According to HSE06-D3(BJ) on r²SCAN+rVV10 geometries, bilayer WSe2 (0° twist, halfway between AbA BcB and AbA CaC) (at 0.5 GPa vertical pressure, sites listed from the bottom up, capitals for anions) (remark: not checked against measurements; sensitive to the layer spacing, which this method didn't relax) has an energy (enthalpy) relative to AbA BcB stacking of 31.80 meV per unit cell. According to HSE06-D3(BJ) on r²SCAN+rVV10 geometries, a parallel bilayer of trigonal prismatic MoS2 with metal over metal and anion over anion (at 4 GPa vertical pressure, sites listed from the bottom up, capitals for anions) (remark: not checked against measurements; sensitive to the layer spacing, which this method didn't relax) has an energy (enthalpy) relative to AbA BcB stacking of 248.99 meV per unit cell. At the rev-vdW-DF2 level, a parallel bilayer of trigonal prismatic WS2 with metal over metal and anion over anion (at 4 GPa vertical pressure, sites listed from the bottom up, capitals for anions) (remark: not checked against measurements; sensitive to the choice of valence shells) shows an energy (enthalpy) relative to AbA BcB stacking of 192.29 meV per unit cell and an interlayer spacing between the facing atomic planes of 3.291 Å. According to r²SCAN+rVV10, a parallel bilayer of MoSe2 with its upper layer shifted 1/6 of the cell's long diagonal from AbA AbA stacking (under a vertical pressure of 4 GPa, sites lettered from the bottom, anions in capitals, AbA BcB is at 1/3) (remark: not checked against measurements) has an energy (enthalpy) relative to AbA BcB stacking of 123.34 meV per unit cell, an interlayer spacing between the facing atomic planes of 3.214 Å and an electrostatic potential step (vacuum above minus below) of -18.7 mV. At the rev-vdW-DF2 level, a parallel bilayer of H-MoTe2 midway between AbA BcB and AbA CaC stacking (at 4 GPa vertical pressure, sites listed from the bottom up, capitals for anions) (remark: not checked against measurements; sensitive to the choice of valence shells) shows an energy (enthalpy) relative to AbA BcB stacking of 60.10 meV per unit cell and an interlayer spacing between the facing atomic planes of 3.180 Å.